{"formula": "triclinic Sn5Ge3Si4", "sg": "P1", "case": "neutral missing germanium atom (next to 1 Ge, 2 Si and 1 Sn), 24-atom supercell, elemental reference states", "xc": "r2SCAN", "remark": "doubtful", "defect formation enthalpy ΔHf [eV]": 1.6}
{"formula": "monoclinic Si6CGe5", "sg": "Pm", "case": "neutral carbon interstitial, 24-atom supercell, elemental reference states", "xc": "r2SCAN+SOC", "remark": "doubtful: it includes the strain energy of another functional's geometry", "defect formation enthalpy ΔHf [eV]": 0.9}
{"formula": "tetragonal Rh2AgZn3", "sg": "P4/mmm", "case": "neutral antisite silver on the zinc sublattice (next to 4 Ag, 4 Rh and 6 Zn), 24-atom supercell, elemental reference states", "xc": "HSE06", "remark": "doubtful: it includes the strain energy of another functional's geometry", "defect formation enthalpy ΔHf [eV]": 1.4}
{"formula": "orthorhombic RbTlAu2I4", "sg": "I222", "xc": "HSE06", "computed band gap [eV]": 3.7}